crystal & space group & functional & result \\
\hline
NiSc$_2$Ge$_2$ & C2/m & r2SCAN & stiffness coefficient c$_{11}$ 198 GPa; stiffness coefficient c$_{12}$ 73.6 GPa; stiffness coefficient c$_{13}$ 68.0 GPa; stiffness coefficient c$_{22}$ 209 GPa; stiffness coefficient c$_{23}$ 73.9 GPa; stiffness coefficient c$_{33}$ 197 GPa \\
TaLi$_8$O$_6$ & P$\bar{1}$ & r2SCAN & stiffness coefficient c$_{44}$ 92.5 GPa; stiffness coefficient c$_{55}$ 54.5 GPa; stiffness coefficient c$_{66}$ 66.4 GPa; stiffness coefficient c$_{14}$ -6.5 GPa; stiffness coefficient c$_{15}$ 13.9 GPa; stiffness coefficient c$_{16}$ 0.4 GPa \\
CdHgSe$_2$ & Cm & r²SCAN+rVV10 & stiffness coefficient c$_{46}$ -0.2 GPa \\
rubidium tetrafluoroaluminate & Pmmn & r2SCAN & stiffness coefficient c$_{44}$ 24.1 GPa; stiffness coefficient c$_{55}$ 25.1 GPa; stiffness coefficient c$_{66}$ 38.0 GPa \\
BaTl$_2$P$_4$O$_{12}$ & I$\bar{4}$ & r2SCAN & stiffness coefficient c$_{11}$ 48.5 GPa; stiffness coefficient c$_{12}$ 8.8 GPa; stiffness coefficient c$_{13}$ 18.2 GPa; stiffness coefficient c$_{33}$ 48.7 GPa; stiffness coefficient c$_{44}$ 7.0 GPa; stiffness coefficient c$_{66}$ 16.2 GPa \\
Cd$_2$As$_3$I & C2/c & r²SCAN+rVV10 & stiffness coefficient c$_{11}$ 81.9 GPa; stiffness coefficient c$_{12}$ 40.9 GPa; stiffness coefficient c$_{13}$ 23.9 GPa; stiffness coefficient c$_{22}$ 77.3 GPa; stiffness coefficient c$_{23}$ 27.0 GPa; stiffness coefficient c$_{33}$ 70.6 GPa \\
C18H12N2O4Zn & P-1 & r²SCAN+rVV10 & stiffness coefficient c$_{45}$ -1.0 GPa; stiffness coefficient c$_{46}$ 0.4 GPa; stiffness coefficient c$_{56}$ 1.2 GPa \\
C$_{10}$H$_{16}$Cl$_4$Se & C2/c & r²SCAN+rVV10 & stiffness coefficient c$_{11}$ 27.7 GPa; stiffness coefficient c$_{12}$ 4.0 GPa; stiffness coefficient c$_{13}$ 8.6 GPa; stiffness coefficient c$_{22}$ 20.7 GPa; stiffness coefficient c$_{23}$ 10.2 GPa; stiffness coefficient c$_{33}$ 24.4 GPa \\
Nb$_3$ZrC$_4$ & R$\bar{3}$m & r2SCAN & stiffness coefficient c$_{11}$ 552 GPa; stiffness coefficient c$_{12}$ 146 GPa; stiffness coefficient c$_{13}$ 173 GPa; stiffness coefficient c$_{33}$ 534 GPa; stiffness coefficient c$_{44}$ 228 GPa; stiffness coefficient c$_{14}$ -34.2 GPa \\
Cs$_3$Pb$_2$C$_3$O$_9$I & C2/m & r2SCAN & stiffness coefficient c$_{46}$ 0.3 GPa \\
Fe$_2$Ge & Pnma & r2SCAN & stiffness coefficient c$_{44}$ 92.8 GPa; stiffness coefficient c$_{55}$ 60.9 GPa; stiffness coefficient c$_{66}$ 77.6 GPa \\
GeVTe$_3$ & P$\bar{1}$ & r²SCAN+rVV10 & stiffness coefficient c$_{44}$ 11.5 GPa; stiffness coefficient c$_{55}$ 11.4 GPa; stiffness coefficient c$_{66}$ 26.7 GPa; stiffness coefficient c$_{14}$ 0.7 GPa; stiffness coefficient c$_{15}$ 4.8 GPa; stiffness coefficient c$_{16}$ 7.7 GPa \\
Ru$_5$Nb & Cmmm & r2SCAN & stiffness coefficient c$_{44}$ 173 GPa; stiffness coefficient c$_{55}$ 178 GPa; stiffness coefficient c$_{66}$ 165 GPa \\
LaNiZn & C2/m & r2SCAN & stiffness coefficient c$_{46}$ 6.8 GPa \\
TiHfSi$_2$ & Pmn2$_1$ & r2SCAN & stiffness coefficient c$_{11}$ 276 GPa; stiffness coefficient c$_{12}$ 118 GPa; stiffness coefficient c$_{13}$ 82.6 GPa; stiffness coefficient c$_{22}$ 244 GPa; stiffness coefficient c$_{23}$ 82.8 GPa; stiffness coefficient c$_{33}$ 327 GPa \\
HfTe$_4$Cl$_6$ & P$\bar{1}$ & r²SCAN+rVV10 & stiffness coefficient c$_{24}$ 9.8 GPa; stiffness coefficient c$_{25}$ -3.7 GPa; stiffness coefficient c$_{26}$ -4.0 GPa; stiffness coefficient c$_{34}$ -0.5 GPa; stiffness coefficient c$_{35}$ 3.0 GPa; stiffness coefficient c$_{36}$ 1.2 GPa \\
IrSb$_2$ & P2$_1$/c & r2SCAN & stiffness coefficient c$_{11}$ 230 GPa; stiffness coefficient c$_{12}$ 70.1 GPa; stiffness coefficient c$_{13}$ 71.5 GPa; stiffness coefficient c$_{22}$ 297 GPa; stiffness coefficient c$_{23}$ 62.3 GPa; stiffness coefficient c$_{33}$ 240 GPa \\
VTiMnSe$_2$S$_2$ & Cm & r2SCAN & stiffness coefficient c$_{46}$ -7.9 GPa \\
Fe$_3$TiV$_2$P$_6$O$_{24}$ & P1 & r²SCAN+U & stiffness coefficient c$_{45}$ -5.2 GPa; stiffness coefficient c$_{46}$ -0.4 GPa; stiffness coefficient c$_{56}$ 10.2 GPa \\
Ba4PtN & C2/m & r²SCAN+rVV10 & stiffness coefficient c$_{46}$ -0.8 GPa \\
SnFeMn$_2$O$_6$ & P1 & r²SCAN+U & stiffness coefficient c$_{44}$ 75.6 GPa; stiffness coefficient c$_{55}$ 69.8 GPa; stiffness coefficient c$_{66}$ 75.2 GPa; stiffness coefficient c$_{14}$ -16.5 GPa; stiffness coefficient c$_{15}$ 0.5 GPa; stiffness coefficient c$_{16}$ -18.0 GPa \\
LaY2S3 & Immm & r2SCAN & stiffness coefficient c$_{11}$ 153 GPa; stiffness coefficient c$_{12}$ 27.5 GPa; stiffness coefficient c$_{13}$ 101 GPa; stiffness coefficient c$_{22}$ 223 GPa; stiffness coefficient c$_{23}$ 29.6 GPa; stiffness coefficient c$_{33}$ 154 GPa \\
C$_{22}$H$_{24}$N$_4$O$_4$Zn & P$\bar{1}$ & r²SCAN+rVV10 & stiffness coefficient c$_{24}$ -3.0 GPa; stiffness coefficient c$_{25}$ 1.1 GPa; stiffness coefficient c$_{26}$ 1.7 GPa; stiffness coefficient c$_{34}$ -2.2 GPa; stiffness coefficient c$_{35}$ -9.8 GPa; stiffness coefficient c$_{36}$ -1.1 GPa \\
Ca2NF & I41/amd & r2SCAN & stiffness coefficient c$_{11}$ 179 GPa; stiffness coefficient c$_{12}$ 50.8 GPa; stiffness coefficient c$_{13}$ 42.7 GPa; stiffness coefficient c$_{33}$ 86.0 GPa; stiffness coefficient c$_{44}$ 55.9 GPa; stiffness coefficient c$_{66}$ 64.5 GPa \\
HgCs$_2$B$_9$Se$_9$ & P$\bar{1}$ & r2SCAN & stiffness coefficient c$_{45}$ -1.3 GPa; stiffness coefficient c$_{46}$ -1.5 GPa; stiffness coefficient c$_{56}$ 1.4 GPa \\
PdNiCa$_2$N & P4/mmm & r2SCAN & stiffness coefficient c$_{11}$ 141 GPa; stiffness coefficient c$_{12}$ 36.1 GPa; stiffness coefficient c$_{13}$ 44.2 GPa; stiffness coefficient c$_{33}$ 295 GPa; stiffness coefficient c$_{44}$ 30.8 GPa; stiffness coefficient c$_{66}$ 39.1 GPa \\
CuCoFeGe$_2$ & Pmma & r2SCAN & stiffness coefficient c$_{11}$ 295 GPa; stiffness coefficient c$_{12}$ 66.8 GPa; stiffness coefficient c$_{13}$ 68.0 GPa; stiffness coefficient c$_{22}$ 233 GPa; stiffness coefficient c$_{23}$ 74.8 GPa; stiffness coefficient c$_{33}$ 240 GPa \\
Sn$_7$CoLa$_3$ & Amm2 & r2SCAN & stiffness coefficient c$_{44}$ 33.1 GPa; stiffness coefficient c$_{55}$ 30.4 GPa; stiffness coefficient c$_{66}$ 51.7 GPa \\
Pb2PtO6 & Pnnm & r2SCAN & stiffness coefficient c$_{44}$ 68.2 GPa; stiffness coefficient c$_{55}$ 42.5 GPa; stiffness coefficient c$_{66}$ 51.5 GPa \\
ScSe$_2$ & C2/m & r2SCAN & stiffness coefficient c$_{44}$ 22.9 GPa; stiffness coefficient c$_{55}$ 22.4 GPa; stiffness coefficient c$_{66}$ 24.7 GPa; stiffness coefficient c$_{15}$ 11.7 GPa; stiffness coefficient c$_{25}$ 0.9 GPa; stiffness coefficient c$_{35}$ -6.7 GPa \\
NbNiRu & Amm2 & r2SCAN & stiffness coefficient c$_{44}$ 132 GPa; stiffness coefficient c$_{55}$ 89.1 GPa; stiffness coefficient c$_{66}$ 130 GPa \\
CuCoLa$_2$ & P2$_1$/m & r2SCAN & stiffness coefficient c$_{11}$ 47.5 GPa; stiffness coefficient c$_{12}$ 39.4 GPa; stiffness coefficient c$_{13}$ 36.5 GPa; stiffness coefficient c$_{22}$ 69.8 GPa; stiffness coefficient c$_{23}$ 31.1 GPa; stiffness coefficient c$_{33}$ 59.5 GPa \\